1. As₂Se₃ (arsenic(III) selenide) in C2/m, Y on the As site (Y(As)), at the 4i position with 6 Se nearest neighbours at 2.68 Å on average: DD-RSH-CAM (remark: this charge state isn't settled) distance from the Y atom to its nearest neighbour, Se (charge 0) 2.80 Å, displacement of the Y atom from the lattice site (charge 0) 0.18 Å, distance from the Y atom to its nearest neighbour, Se (charge -2) 2.78 Å, displacement of the Y atom from the lattice site (charge -2) 0.24 Å